Compound & Space group & Case & Method & Remark & Result & experiment \\
\hline
Al3B2P4As & Cm & - & PBEsol+D3(BJ) & - & calculated smallest direct gap 0.621 eV & - \\
GeO2 & C2/m & (100) face, slab thickness = 13.7 Å & HISS & - & calculated band gap 5.5 eV & bulk GeO2 (rutile, P42/mnm): band gap 4.68 eV \\
ScPd2In2 & P-3m1 & (10-10) face, slab thickness = 11.8 Å & DFT-r2SCAN & - & density of states within about 0.2 eV of the Fermi level 0.516 states/eV per atom & - \\
CsPSSe2 & Immm & (110) face, slab thickness = 22.7 Å & DFT-r2SCAN & - & calculated smallest direct gap 1.714 eV & - \\
NbTe4 & C2/c & Rh atom occupying a Nb lattice site, substituted fraction x = 1/6 & DFT-PBEsol & doubtful & substitution energy 2.3 eV & - \\
Y2Cu2Ga & Cmmm & (110) face, slab thickness = 7.7 Å & optPBE-vdW & - & work function 3.2 eV & - \\
MgZr9In2 & P4/mmm & - & DFT-r2SCAN & - & density of states within about 0.4 eV of the Fermi level 0.900 states/eV per atom & - \\
Hf2TiSe4Te2 & Cm & - & rVV10 & - & density of states within about 0.2 eV of the Fermi level 0.282 states/eV per atom & - \\
Ba2Fe2OSe2F2 & I4/mmm & - & DFT-HSE06 & - & density of states within about 0.4 eV of the Fermi level 0.000 states/eV per atom; largest spin moment on one atom 3.527 μB & - \\
NbWS3Se & - & neutral S antisite on the Se site in a sheet, 36-atom simulation cell & rMS-RPBEl & - & density of states within about 0.4 eV of the Fermi level 0.412 states/eV per atom & - \\
Ba3Zn2P4 & C2/m & - & DFT-r2SCAN & - & lattice constant a 16.58 Å; lattice constant b 4.368 Å; lattice constant c 7.042 Å; density 4.747 g/cm³; mean distance to the nearest neighbour 2.675 Å; β of the conventional cell 113.8 ° & - \\
La6RhSb2 & P31m & Bi atom occupying a Sb lattice site, substituted fraction x = 1/6 & optB86b-vdW & - & density of states within about 0.4 eV of the Fermi level 1.182 states/eV per atom & - \\
In2Al2PAs3 & Amm2 & Sn substituting for As (site 1 of 2), 1 in 12 & r²SCAN+D3(BJ)-ATM & - & net spin moment of the cell 0.909 μB; largest spin moment on one atom 0.137 μB & - \\
CrPO5 & P4/n & - & rVV10 & without LO-TO splitting & highest zone-center phonon 1074 cm⁻¹ & - \\
Na2H2Cl3F & Pm & - & DFT (LDA) & doubtful: it includes the strain energy of another functional's geometry & energy of mixing from NaHF2 and NaHCl2 in the Pnnm structure 49.82 meV/atom & - \\
SrIrRhO6 & P312 & neutral interstitial H atom, 27-atom cell, chemical potentials of the pure elements & DFT-r2SCAN & - & formation energy -1.3 eV & - \\
SrCO3 & P21/m & (010) surface, 5.1 Å film & DFT (LDA) & - & calculated smallest direct gap 4.018 eV & - \\
BaNi2Ga2 & I4/mmm & (100) face, slab thickness = 10.4 Å & DFT-PBEsol & - & density of states within about 0.2 eV of the Fermi level 0.675 states/eV per atom & - \\
ordered In0.25Ga0.75As0.75Sb0.25 & P3m1 & Sn atom occupying an As lattice site (next to 3 Ga and 1 In), substituted fraction x = 1/12 & optB88-vdW & - & calculated gap between filled and empty levels 0.000 eV & - \\
Rb2NaMnF6 & - & slab model of the (100) surface, ~12 Å thick, outermost F replaced by H & DFT-HSE06 & - & work function 4.4 eV & - \\
Ir5CoAl4 & - & slab model of the (110) surface, ~8 Å thick, outermost Co replaced by Cu & HISS & doubtful & work function 5.0 eV & - \\
Ta3V2C5 & C2/m & - & DFT-r2SCAN & - & density of states within about 0.2 eV of the Fermi level 0.319 states/eV per atom & - \\
Sr3Cu2In4 & C2/m & (110) surface, 4.3 Å film & DFT-r2SCAN & - & mean distance to the nearest neighbour 2.714 Å; distance between the film's outermost nuclei 2.742 Å; shortest distance between two atoms 2.556 Å & - \\
TiAgAl2 & I-4m2 & - & HSE12 & - & density of states within about 0.2 eV of the Fermi level 0.562 states/eV per atom; mean Fermi velocity 5.602 10⁵ m/s & - \\